First-principles data

- rhombohedral MgAg3Ga3 (R-3): HSE06 hybrid DFT average DOS within approximately ±0.4 eV of the Fermi level 0.208 states/eV per atom
- monoclinic ZrTa2Ru4Ga (C2/m): HSE06 hybrid DFT average DOS within approximately ±0.4 eV of the Fermi level 0.450 states/eV per atom
- Rb2Ga2As2O (C2/m): DFT (PBEsol) bulk modulus B0 32 GPa
- monoclinic Nb2W2S5Se3 (Pm), Sb replacing Se (SbSe) (site 1 of 3), 1/6 substitution: PET-OMAD-S (machine-learned potential) (remark: doubtful: it includes the strain energy of another functional's geometry) substitution energy E_sub 1.79 eV
- tetragonal TiPd2 (I4/mmm): r2SCAN meta-GGA lattice parameter a 3.248 angstrom, c-axis length 8.661 angstrom; vs observed: a = 3.24, c = 8.48 Å (MoSi2 type)
- trigonal CoPtNi2Si5 (P3m1): MACE-MPA-0 (machine-learned potential) E_form -0.40 eV atom⁻¹
- tetragonal Au4Ag (I4/mmm): vdW-DF-cx average DOS within approximately ±0.4 eV of the Fermi level 0.254 states/eV per atom
- Ir5Al6 (C2/m), Cd substituting for Al (12-fold site), 1 in 18: HISS average DOS within approximately ±0.4 eV of the Fermi level 0.183 states/eV per atom
- ordered Sn0.5Ge0.5Te, Sb replacing Te (SbTe) (5-fold site) in a sheet, 1/18 substitution: r2SCAN meta-GGA lattice parameter a 4.274 angstrom, length of lattice vector b 4.685 angstrom, thickness excluding van der Waals radii 3.217 angstrom, ⟨dNN⟩ (dopant site, 5-fold coordination) 3.009 angstrom, relative change in area per atom -2.184 %
- HfNi2As2 (P-3m1), (11-20) surface, 5.9 Å film: DFT-LDA average DOS within approximately ±0.2 eV of the Fermi level 0.682 states/eV per atom
- orthorhombic Hf3Co2Cu2Au (Ama2): r2SCAN meta-GGA cell volume per atom 15.7 Å³ per atom
- monoclinic MgLaNi2As2 (C2/m), In replacing Mg (InMg), 1/4 substitution: optPBE-vdW average DOS within approximately ±0.4 eV of the Fermi level 0.470 states/eV per atom
- hexagonal Ti6Ga2P (P-62m), Ge replacing Ga (GeGa), 1/6 substitution: HSE06 hybrid DFT substitution energy E_sub -1.00 eV
- tetragonal MgRuGa (I4mm): HSE06 hybrid DFT (remark: doubtful: it includes the strain energy of another functional's geometry) E_form -0.34 eV atom⁻¹
- tetragonal MgTiNi(100) (P4/nmm), 6.0 Å slab: TM (remark: doubtful: it includes the strain energy of another functional's geometry) surface energy σ 1.99 J m-2
- Ti5Ni4P4 (P-1), neutral Ti vacancy (4-fold site), 26-atom cell: HSE06 hybrid DFT average DOS within approximately ±0.4 eV of the Fermi level 0.519 states/eV per atom